First-principles data

formula	case	functional	remark	result
interstitial H in the SiO2/Si(001) interface region	d = 0.5 Å into Si from interface 1, 2-fold Si coordination for q = +1, 1-fold for q = -1	TASK	one site in one model; its depth differs with its charge; the same calculation in HSE06 missed its lab check	thermodynamic transition level ε(+1/0) relative to the Si valence band maximum 0.64 eV; thermodynamic transition level ε(0/-1) relative to the Si valence band maximum 0.68 eV
near-interface Hf_Si in the HfO2/Si(001) system	2.7 Å into the Si from interface 2, the lower (001) face of Si against HfO2, at a site bonded to 4 Si	r2SCAN meta-GGA	one site in one model; one charge is only metastable; includes a wider rearrangement of the stack; not converged with the cell's size; its depth differs with its charge	thermodynamic transition level ε(+2/+1) relative to the Si valence band maximum -0.40 eV